PBEsol predicts that polar Pca2₁ ZrO2 containing Al on 6.25% of cation sites together with compensating O-site vacancies on 1.56% of O sites ((001) layer strained biaxially by 0%, random alloy modelled by a single Zr30Al2O63 SQS, no domain walls, long axis as 1 and polarization direction as 3, fluorite taken as the nonpolar reference) (remark: not checked against measurements) has a piezoelectric tensor element e33 of -1.40 C/m², a piezoelectric tensor element e31 of -1.20 C/m², a piezoelectric tensor element e32 of -2.07 C/m², a piezoelectric tensor element e15 of -0.23 C/m² and a piezoelectric tensor element e24 of 1.13 C/m².
HSE06 gives a stack of SiO2 on Si0.5Ge0.5(001) strained to Si (IF1) (remark: one small model of the interface; the alloy is an ordered stand-in; this method missed its lab check) a valence band offset, E_VBM(Si0.5Ge0.5) − E_VBM(a-SiO2) of 3.99 eV and a ΔEC = EC(a-SiO2) − EC(Si0.5Ge0.5) of 2.74 eV.
r2SCAN+rVV10 gives Al-doped ferroelectric orthorhombic HfO2 (Pca2_1, 12.5% of cation sites) with charge-compensating vacancies on 3.12% of the O sites and the dopants successively filling adjacent cation planes perpendicular to the a axis (Hf28Al4O62 cell relaxed to zero stress, P reversal in 32 f.u., lowest-energy path obtained with no constraints imposed) a volume per cation site at the transition state of 33.26 Å3 and a theoretical band gap (at the transition state) of 4.7 eV.
r²SCAN predicts that an O atom (bonded to 1 In, 1 Ga and 2 Zn; 2.48 Å from the defect) at interstitial H (charge +1; as a hydroxyl; nearest metals Zn at 2.4 Å, In at 2.5 Å, Ga at 2.6 Å, Ga at 2.9 Å and In at 2.9 Å) in non-crystalline In–Ga–Zn oxide with [In]:[Ga]:[Zn] = 3:1:2 (remark: not checked against measurements; a learned potential made the glass; includes a lasting rearrangement of the glass; without the cell's charged background, about 0.2 eV higher per unit of positive charge; with the core hole its sign may differ) has an initial-state O 1s core-level binding energy shift relative to the O average in the defect-free film of -0.15 eV and an initial-state oxygen 1s core-electron binding energy minus that of the same atom without the defect of -0.46 eV.
r²SCAN predicts that a Ga atom (neighbours O at 1.87, 1.89, 1.92 and 2.00 Å; H at 1.68 Å; nearest metal Ga at 2.94 Å; 1.68 Å from the defect) at an O vacancy holding two H (charge +2; as one H on metal and a hydroxyl; the missing O was bonded to 1 In and 2 Ga; nearest metals Ga at 2.0 Å, In at 2.0 Å, Ga at 2.5 Å, Zn at 3.5 Å and Ga at 3.5 Å) in amorphous In-Ga-Zn oxide (In:Ga:Zn = 2:3:1) (remark: not checked against measurements; a learned potential made the glass; without the cell's charged background, about 0.2 eV higher per unit of positive charge; with the core hole its sign may differ) has an initial-state Ga 1s core-level binding energy shift relative to the Ga average in the defect-free film of -0.02 eV and an initial-state gallium 1s core-electron binding energy minus that of the same atom without the defect of 0.45 eV.
PBEsol on r2SCAN geometries gives Co migration by the vacancy mechanism in TaSi2 in P6222 (on Si's site, paired with a vacancy of Si) (remark: the same calculation in r2SCAN missed its lab check) a diffusion activation energy at constant vacancy concentration of 1.02 eV.
optB88-vdW//rev-vdW-DF2 gives the bond scission of adsorbed Mo(OH) that gives MoO* and H* on molybdenum (111) (remark: the same calculation in rev-vdW-DF2 missed its lab check) a forward barrier Ea,fwd, referenced to the adsorbed reactant of 1.07 eV.
r2SCAN+rVV10 gives one Ir atom on free-standing monolayer 1T-SnS2 with two S vacancies, one in each face and as close as they can be (at the transition state for passing through) a perpendicular distance from the mid-plane of the sheet of 1.40 Å, a Bader charge of Ir of -0.63 e, a Hirshfeld atomic spin moment, Ir of 0.27 Bohr magnetons, a total spin moment M_tot of 1 Bohr magnetons, a nearest-neighbor Ir–Sn distance of 2.50 Å and an E_def of the sheet of 0.99 eV.
r2SCAN+rVV10//rev-vdW-DF2 predicts that the reaction Ru(cymene)(tmm)* → Ru(CH2C(CH)CH2)(cymene)* + H* on Ru(0001) precovered with 5.0 H per nm² (1.59 nm² cell, cymene: p-cymene, tmm: trimethylenemethane) (remark: the same calculation in rev-vdW-DF2 missed its lab check on clean surfaces' barriers; the search may have missed a lower arrangement of the layer) has a forward barrier Ea,fwd, referenced to the adsorbed reactant of 0.78 eV.
r2SCAN + Boltzmann transport gives HfNi2Si2 in I4/mmm, No. 139 (remark: this method missed its lab check) an electron-phonon resistivity at 373 K along [100] of 19.9 μΩ cm, an electron-phonon resistivity at 373 K along [001] of 10.7 μΩ cm and a direction-averaged phonon-limited resistivity at 373 K of 15.5 μΩ cm.
scalar-relativistic r2SCAN predicts that a neutral Ca atom interacting with a neutral V atom in vacuum (lowest state found, φ defined by V(r) = (Z_1Z_2e²/4πε_0r)φ(r)) (remark: not checked against measurements; r2SCAN's free V atom has a configuration that isn't the lowest in CCSD(T)) has a screening function φ(1.4 Å) of 0.00275, a screening function φ(1.5 Å) of 0.00184, a screening function φ(1.6 Å) of 0.00119, a screening function φ(1.8 Å) of 0.000451, a screening function φ(2 Å) of 7.59e-05 and a screening function φ(2.2 Å) of -0.000139.
B2GP-PLYP-D3(BJ)//ωB97X-D3(BJ) predicts that gaseous ZrF4(NHMe2) (name: (dimethylamine)tetrafluorozirconium) (remark: not checked against measurements; the ion is at best metastable) has an anion VDE of 0.90 eV.
r2SCAN on r2SCAN+rVV10 geometries gives a freestanding ZrO2 membrane with (111) faces and 5 cation layers, derived from the polar oIII polymorph (Pca2_1) (polar axis ∥ c, double-sided H2O adsorption at 5 per 46 Å² per face) (remark: the same calculation in r2SCAN+rVV10 missed its lab check; includes the effect of the field from its faces' net charge) an E_ads per H2O on the clean slab (negative if exothermic) of -1.020 eV.
PBEsol on HSE06 geometries gives a pair made of O replacing C and O replacing C (O_{C}–O_{C}) in 4H-silicon carbide (4H polytype, charge -1, spin 1/2, on the hexagonal site of C and the hexagonal site of C, about C1 symmetry, nucleus: C with 4 Si at 1.86 to 1.94 Å, 4.68 Å from the atom with the most spin) an isotropic ¹³C hyperfine coupling constant of 29.9 MHz, a b(¹³C) (where A∥ = a + 2b) of 2.15 MHz and a spin-up minus spin-down electron count in the atom's Voronoi cell of 0.025 electrons.
optB86b-vdW predicts that a bilayer of α-In2Se3 (fourfold side down) in AbBcA CbBaC stacking (anion positions in capital letters, lowest atomic plane first) (remark: not checked against measurements; rough, as the gap is nearly or fully closed; a layer's own planes slip at some shifts, so it may keep its form only by symmetry) has a valence band maximum with respect to the top-surface vacuum level of -6.442 eV and a conduction band minimum relative to the top vacuum level of -6.474 eV.
HISS predicts that Pt replacing Ga (Pt_{Ga}) in IGZO in P2/m, No. 10 (cation-ordered structure, total magnetic moment 0 μB for q = +1 and 1 μB for q = 0) (remark: a lower electronic state was found; such values missed their lab check) has a PL FWHM (0 K, electron capture, initial charge +1) of 0.57 eV.
r2SCAN-D4//ωB97X-D3(BJ) predicts that gaseous WFCl4⁻ (triplet, anion of: tetrachlorofluorotungsten) (remark: the singlet is spin-contaminated, so the true gap is probably about twice this) has a singlet–triplet electronic energy gap (ES − ET) of 0.30 eV.
rev-vdW-DF2 predicts that the band of the antisymmetric C-H stretch of CH3 bonded to Si (2 modes per cell) at the reacting site before the step SiH2CH3* → SiH* + CH4(g) (at two bonded surface atoms (Si-SiH2CH3 and Si-H)) on otherwise H-covered Si(110) (1.3 nm² cell) (remark: not checked against measurements) has a surface-normal component of the infrared intensity per cell of 1.8 km/mol.
B2GP-PLYP-D3(BJ)//ωB97X-D3(BJ) predicts that the gas-phase dissociative electron attachment e⁻ + YH(NHMe)2 → YH(NHMe)⁻ + NHMe (remark: not checked against measurements) has an Eth (thermochemical, 0 K) of 3.16 eV.
r²SCAN predicts that a Ga atom (bonded to 4 O; 1.76 Å from the defect) at an O vacancy (charge +2; the missing O was bonded to 2 Ga and 2 Zn; nearest metals Ga at 1.8 Å, Ga at 2.4 Å, Zn at 2.5 Å, Zn at 2.8 Å and Zn at 2.8 Å) in a-Ga-Zn-O (cation ratio Ga:Zn = 1:1) (remark: not checked against measurements; a learned potential made the glass; includes a lasting rearrangement of the glass; without the cell's charged background, about 0.2 eV higher per unit of positive charge; with the core hole its sign may differ) has an initial-state Ga 1s core-level binding energy shift relative to the Ga average in the defect-free film of 0.27 eV and an initial-state gallium 1s core-electron binding energy minus that of the same atom without the defect of 0.47 eV.
ωB97M-V//ωB97X-D3(BJ) gives gaseous FeBr(CO)4 (name: bromotetracarbonyliron) a multiplicity of the electronic ground state of 2.
RPBE//r2SCAN+rVV10 predicts that the initially bare amorphous HfO2 surface at an adsorbed HCl coverage of 15.1 nm⁻² (1.20 nm² surface cell) (remark: a rebuilt layer, which a real surface needn't reach; one patch of a glass that a learned potential made) has an E_vac(modified) − E_vac(unmodified), each relative to the potential deep in the slab of 1.13 eV.
HSE06 predicts that N on the Al site (N_{Al}) in aluminum nitride (charge -3, spin 1/2, about C1 symmetry, nucleus: N with 1 N at 1.34 Å and 2 Al at 1.81 Å, 1.34 Å from the atom with the most spin) has a ¹⁴N principal hyperfine coupling constant (smallest in magnitude) of -8.06 MHz, a ¹⁴N principal hyperfine coupling constant (middle by magnitude) of -8.39 MHz, a largest-magnitude principal value of the ¹⁴N hyperfine tensor of 54.8 MHz and a core spin-polarisation contribution to the ¹⁴N Fermi contact term of -20.4 MHz.
r²SCAN predicts that Zn+Hf co-substituted GaN in the zinc blende structure (cation site fractions: Zn 4.17%, Hf 4.17%) (stress-free, Ga44Zn2Hf2N48 SQS supercell, one configuration) (remark: not checked against measurements) has an energy relative to the wurtzite phase of 25.1 meV per formula unit.
B2GP-PLYP-D3(BJ)//ωB97X-D3(BJ) predicts that the gas-phase dissociation TeH(NEtMe) → TeH + NEtMe (remark: not checked against measurements) has a bond dissociation energy at 0 K of 1.65 eV.
HSE06 predicts that B on Si's site in HfSiO4 in I41/amd (charge +1, spin 1, about C2v symmetry, nucleus: Si with 4 O at 1.62 to 1.63 Å, 3.53 Å from the atom with the most spin, mean of 2 alike) (remark: a lower, rearranged state exists) has a spin-up minus spin-down electron count in the atom's Voronoi cell of -0.001 electrons.
transition-state theory on optB88-vdW//r2SCAN+rVV10 predicts that bis(ethylcyclopentadienyl)ruthenium adsorbed on a full inhibitor layer of dichlorodimethylsilane (bound by SiMe2Cl2 + H* → SiC2H6Cl* + HCl; 2.8 per nm²) on amorphous SiO2 surface bearing 4.1 OH groups per nm² (1.45 nm² supercell) (remark: not checked against measurements; one patch of a glass that a learned potential made; the slab has a lower form; with estimated vibrations) has a log10(k_des/s⁻¹) for molecular desorption at 150 °C of 9.5, a log10(k_des/s⁻¹) for molecular desorption at 250 °C of 11.2 and a log10(k_des/s⁻¹) for molecular desorption at 350 °C of 12.3.
r2SCAN+rVV10 gives single Ga atom on a pristine 2D GaS sheet, one monolayer thick and freestanding (remark: this method missed its lab check) an Eb at the lowest-energy site, relative to the free atom (positive = bound) of 0.78 eV, an ETS − E_free atom for penetration through the sheet of 0.97 eV, a most favourable site energy per Ga atom relative to bulk Ga of 2.26 eV and a ΔETS for passing through the sheet (ref. bulk Ga) of 4.01 eV.
r2SCAN-D4/SMD//B3LYP-D4 gives the combined attack of HF(aq) and H3O⁺(aq) that cleaves the Si–N bond in silicon nitride modeled as the cluster Si(NHSiH3)2F-NHSiH3 (3 additional explicit water molecules, 1 M preassociated etchant, associative pathway) (remark: this method missed its lab check; ωB97M-V's Si-N barriers are far below those from measured etch rates) a ΔG‡ at 25 °C (maximum rise in G from the reactants or any prior minimum) of 35.6 kJ mol⁻¹ and a lg(k/s⁻¹) per bond from Eyring theory at 25 °C and c(preassociated etchant) = 1 mol/L of 6.6.
HSE06 on r2SCAN geometries gives an In atom (neighbours O at 2.12, 2.15, 2.16, 2.18 and 2.25 Å; H at 2.12 Å; nearest metal In at 3.19 Å; 2.12 Å from the defect) at interstitial H (charge 0; as H on metal; nearest metals Zn at 1.7 Å, In at 2.1 Å, Zn at 3.0 Å, Zn at 3.3 Å and In at 3.4 Å) in amorphous In-Zn oxide (In:Zn = 2:1) (remark: a learned potential made the glass; the structure isn't a minimum in HSE06; this method's Ga and In couplings were 30 to 70% too small in two measured radicals; the isotropic part lacks core polarization; this form is never the stable one in HSE06) an isotropic hyperfine interaction with the indium-115 nucleus of -284 MHz, a ¹¹⁵In HFCC (smallest-magnitude principal component) of -255 MHz, a principal ¹¹⁵In hyperfine coupling constant of intermediate magnitude of -297 MHz and a largest-magnitude eigenvalue of the In-115 hyperfine matrix of -301 MHz.
HSE06 on r2SCAN geometries predicts that the 18 Ga atoms in non-crystalline In–Ga–Zn oxide with [In]:[Ga]:[Zn] = 2:1:1 (defect-free, melt-quenched sample 5) (remark: such values missed their lab check; a learned potential made the glass) has an average absolute nuclear quadrupole coupling constant C_Q of ⁷¹Ga across all sites of 16.6 MHz and a magnitude of the ⁷¹Ga quadrupole coupling constant C_Q averaged over the 17 atoms with 4 O nearest neighbors of 16.9 MHz.
LDA on rescaled PBEsol geometries gives iridium(331) in Fm-3m, No. 225 (vicinal to (111), no surface reconstruction) (remark: not checked against measurements) a vacuum work function of 5.4 eV. When Ir (fcc, Fm-3m) is measured, the work function is 5.27 eV (298 K).